Calculated properties

[rMS-RPBEl] GaGeBi2 [#225]: formation energy from the elements = 0.19 eV/atom
[rMS-RPBEl] WRuCo4 [#216] (remark: doubtful): formation energy from the elements = 0.04 eV/atom